## NiPtCo4 [P6/mmm]
DFT-PBEsol results
atomic volume: 11.4 Å^3/atom

## YScC3N6 [Cm], 1 + 1 superlattice
DFT-r2SCAN results
atomic volume: 11.9 Å^3/atom

## PbLiNaGeBr3Cl3 [R3], 2 + 2 superlattice
PET-OMat-S (machine-learned potential) results
atomic volume: 30.9 Å^3/atom

## TiTaSi [P4/nbm], 2 + 2 superlattice
DFT-HSE06 results
atomic volume: 15.6 Å^3/atom

## RhIrV2 [Cmmm], 2 + 2 superlattice
DFT-r2SCAN results
atomic volume: 13.5 Å^3/atom

## Cu3Pt [I4/mmm]
DFT-PBEsol results
atomic volume: 12.3 Å^3/atom

## GaLaSe2 [Pmn21]
DFT-PBEsol results
atomic volume: 23.9 Å^3/atom

## InScTe2 [R3m]
DFT-PBEsol results
atomic volume: 29.2 Å^3/atom

## NbMoN [P4/nmm]
DFT-PBEsol results
atomic volume: 12.2 Å^3/atom

## Al2Y3Mg [P4/mmm]
DFT-PBEsol results
atomic volume: 23.9 Å^3/atom

## PdPtZr3Hf3 [R3], 1 + 1 superlattice
DFT-PBEsol results
atomic volume: 19.4 Å^3/atom

## AcHFI [R3m]
rVV10 results
atomic volume: 23.7 Å^3/atom